First-principles data

| Compound | Space group | System | Method | ⁶⁹Ga quadrupole coupling constant [MHz] | Site spin magnetisation (Voronoi-cell integration) [electrons] |
|---|---|---|---|---|---|
| wurtzite GaN | P63mc | Fe on Ga's site next to Mg on Ga's site, charge -1, spin 5/2, about Cs symmetry, nucleus: Ga with 4 N at 1.91 to 1.96 Å, 3.16 Å from the atom with the most spin, mean of 2 alike | PBEsol on HSE06 geometries | -8.31 | 0.019 |